{"formula": "HfSTe5Zr2", "sg": "Cm", "case": "biaxially strained by +1% in the (001) plane, cell otherwise fixed", "xc": "r2SCAN+D3(BJ)", "density of states within about 0.2 eV of the Fermi level [states/eV per atom]": 0.160, "energy relative to the unstrained cell [meV/atom]": 0.994, "mean in-plane stress, positive in tension [GPa]": 0.601}
{"formula": "C14H18Ag2Cl4N2", "sg": "C2/m", "xc": "r2SCAN+D3(BJ)", "formation energy [eV/atom]": -0.2}
{"formula": "ordered Hf0.5Zr0.5OSe", "sg": "Pmm2", "case": "at p = 6 GPa", "xc": "PBEsol", "volume [Å³/atom]": 19}
{"formula": "PbSe6Sn5", "sg": "C2/m", "xc": "r2SCAN", "density [g/cm³]": 6.382, "mean distance to the nearest neighbour [Å]": 2.993, "lattice constant a [Å]": 7.411, "lattice constant b [Å]": 12.82, "lattice constant c [Å]": 7.404, "β of the conventional cell [°]": 109.5}
{"formula": "Mo4Nb3W", "sg": "P4/mmm", "xc": "MACE-MPA-0 (machine-learned potential)", "elastic constant C44 [GPa]": 59.31, "Poisson's ratio (Hill average)": 0.351, "longitudinal speed of sound in a polycrystal [km/s]": 6.172, "transverse speed of sound in a polycrystal [km/s]": 2.953, "elastic Debye temperature [K]": 387.4}
{"formula": "H3PS4", "sg": "Cm", "xc": "GLLB-SC", "remark": "doubtful", "hole mass (harmonic mean over directions) [m_e]": 1.679}
{"formula": "BiNb2Te3", "sg": "P-3m1", "xc": "PBEsol", "density of states within about 0.4 eV of the Fermi level [states/eV per atom]": 0.863}
{"formula": "H2KO3PS", "sg": "Cm", "case": "biaxially strained by +3% in the (001) plane, cell otherwise fixed", "xc": "vdW-DF", "electron effective mass [m_e]": 0.46}
{"formula": "CoO3Zr", "sg": "R-3", "xc": "rigid-ion Morse (force field)", "remark": "without LO-TO splitting", "highest zone-center phonon [cm-1]": 774}
{"formula": "C4Nb6TaW", "sg": "P3m1", "xc": "rev-vdW-DF2", "density of states within about 0.4 eV of the Fermi level [states/eV per atom]": 0.441}
{"formula": "ordered TiFeRhGa0.5Al0.5", "sg": "P-4m2", "case": "shear strain of +4.5% between the [100] and [001] directions", "xc": "r2SCAN+rVV10", "remark": "doubtful: the gap is so narrow that the bands may be crossed or inverted", "calculated smallest direct gap [eV]": 0.047}
{"formula": "CGaTa2 MAX phase", "sg": "P6_3/mmc", "case": "(0001)-plane biaxial strain: -1%", "xc": "BLYP", "density of states within about 0.2 eV of the Fermi level [states/eV per atom]": 0.429, "energy relative to the unstrained cell [meV/atom]": 2.254, "mean in-plane stress, positive in tension [GPa]": -2.451}
{"formula": "Ag4Au3Bi3Cu2", "sg": "P3m1", "case": "at the lattice parameters of Au3Ag4Cu2Sn3", "xc": "r2SCAN", "calculated band gap [eV]": 0.0}
{"formula": "F7KTi2", "sg": "Cmmm", "xc": "MGGAC", "magnetic moment [μB/atom]": 0.2}
{"formula": "W3Ta2TiAl2", "sg": "Pm", "xc": "AM05", "density of states within about 0.2 eV of the Fermi level [states/eV per atom]": 1.048}
{"formula": "Fe3Zn", "sg": "I4/mmm", "xc": "MACE-MPA-0 (machine-learned potential)", "remark": "doubtful: it relaxed to a cell whose proportions differ from the given one's by over 8%", "formation energy [eV/atom]": 0.1}
{"formula": "MnNi2Ta", "sg": "I4/mmm", "case": "at the lattice parameters of TaMnPt2", "xc": "PBEsol+DMFT", "calculated band gap [eV]": 0.0}
{"formula": "AuF6Zr", "sg": "Fm-3m", "xc": "PET-MAD-S 1.6 (machine-learned potential)", "elastic constant C11 [GPa]": -83.55, "elastic constant C12 [GPa]": 153.2, "elastic constant C44 [GPa]": 0.03}
{"formula": "Br2Ca3Fe2O5", "sg": "I4/mmm", "xc": "LDA", "magnetic moment [μB/atom]": 0.6}
{"formula": "ordered Si0.5Ge0.25Sn0.25", "sg": "Pmm2", "case": "(001)-plane biaxial strain: +3%", "xc": "GFN1-xTB (tight binding)", "remark": "without LO-TO splitting", "highest zone-center phonon [cm-1]": 432}
{"formula": "Co4Mn3Pt", "sg": "P-4m2", "xc": "PBEsol", "remark": "doubtful", "volume [Å³/atom]": 11}
{"formula": "Sr3TiGeO7", "sg": "I4mm", "case": "on the lattice of Sr3TiSnO7", "xc": "HLE17", "calculated band gap [eV]": 1.8}
{"formula": "InSeO3Cl", "sg": "P21/m", "xc": "PBEsol", "remark": "doubtful", "hole mass (harmonic mean over directions) [m_e]": 3.644}
{"formula": "GaIn2Zr3", "sg": "P4/mmm", "xc": "TPSS", "density of states within about 0.2 eV of the Fermi level [states/eV per atom]": 0.719}
{"formula": "NiRu3", "sg": "Imm2", "xc": "SevenNet-0 (machine-learned potential)", "formation energy [eV/atom]": 0.1}
{"formula": "CoHfNiSi3", "sg": "R3m", "case": "(0001)-plane biaxial strain: +1.5%", "xc": "WC", "density of states within about 0.2 eV of the Fermi level [states/eV per atom]": 0.370}
{"formula": "Fe5Mn3", "sg": "I4/mmm", "xc": "PBEsol", "bulk modulus [GPa]": 248}
{"formula": "Cl5Cs2Tl", "sg": "I4mm", "xc": "LDA", "formation energy [eV/atom]": -1.7}
{"formula": "ordered PbSn0.5Si0.5Sb2", "sg": "I-4", "xc": "PET-MAD-S 1.6 (machine-learned potential)", "formation energy [eV/atom]": 0.2}
{"formula": "C8Si5Ta3", "sg": "P3m1", "xc": "HSE06", "calculated band gap [eV]": 0.0}
{"formula": "CuTi2V3", "sg": "R-3m", "xc": "HSEsol", "bulk modulus [GPa]": 178}
{"formula": "ordered CsCaP0.5As0.5", "sg": "P4mm", "xc": "PBEsol", "onset of strong absorption (10 per μm) [eV]": 2.155, "reflectance at 589 nm [%]": 31.35, "refractive index at 589 nm": 3.499, "extinction coefficient at 589 nm": 0.384, "refractive index at 193 nm": 1.066, "extinction coefficient at 193 nm": 1.116}